First-principles data

r2SCAN+D4 gives orthorhombic Ge8AsTe in Cmc21 a volume per atom of 25.1 Å³ per atom.
r²SCAN gives orthorhombic Sr2Mn2O4Se in Pnma a volume per atom of 17.0 Å³ per atom.
r2SCAN+rVV10 predicts that rhombohedral Sn3As2Te2S4 in R-3m has a volume per atom of 24.8 Å³ per atom.
r²SCAN gives EuY2Sc2HfO8(O2)2 in Cm a volume per atom of 11.9 Å³ per atom.
HSEsol gives monoclinic TiWO4 in P21/c a volume per atom of 10.4 Å³ per atom.
r²SCAN gives orthorhombic Lu15Ga5Sn4 in Cmcm a volume per atom of 24.9 Å³ per atom.
r²SCAN gives trigonal CsLa2Te3 in P-3m1 a volume per atom of 40.3 Å³ per atom.
r2SCAN+rVV10 predicts that half-Heusler TiCoSb in F-43m has a volume per atom of 16.6 Å³ per atom.
r²SCAN gives cubic Pd3Hg7 in Im-3m a volume per atom of 21.9 Å³ per atom.
r²SCAN predicts that orthorhombic Ca3AlGe2 in Pnma has a volume per atom of 26.0 Å³ per atom.
r²SCAN gives rhombohedral Mn3SnBi in R-3m a volume per atom of 20.5 Å³ per atom.
r²SCAN predicts that hexagonal NaSrP in P-62m has a volume per atom of 25.4 Å³ per atom.
r²SCAN predicts that hexagonal ScNiAs in P-62m has a volume per atom of 15.2 Å³ per atom.
r²SCAN gives monoclinic Mg7MnGa8Al8O32 in C2 a volume per atom of 9.7 Å³ per atom.
HSEsol predicts that tetragonal SrCaSi2P4 in I-4 has a volume per atom of 21.7 Å³ per atom.
r2SCAN+rVV10 predicts that trigonal Ti15S28 in P-3 has a volume per atom of 18.8 Å³ per atom.
r2SCAN+rVV10 gives tetragonal Ba2NiScGeO3 in P4/nmm a volume per atom of 17.6 Å³ per atom.
r²SCAN predicts that rhombohedral Pd2GaSn3 in R-3m has a volume per atom of 21.3 Å³ per atom.
r2SCAN+rVV10 predicts that tetragonal Yb5PtSe4 in I4/m has a volume per atom of 24.2 Å³ per atom.
r²SCAN gives orthorhombic Y5SiSe4 in Immm a volume per atom of 24.2 Å³ per atom.
r²SCAN predicts that monoclinic Sr3Nb4O12F2 in C2/c has a volume per atom of 13.8 Å³ per atom.
r²SCAN gives langbeinite-type Cs2Mg2Mo3O12 a volume per atom of 16.9 Å³ per atom.
r²SCAN predicts that orthorhombic Ba2LuHfHO5 in Pma2 has a volume per atom of 15.2 Å³ per atom.
r²SCAN predicts that tetragonal HgBe2Te3 in I-4m2 has a volume per atom of 26.5 Å³ per atom.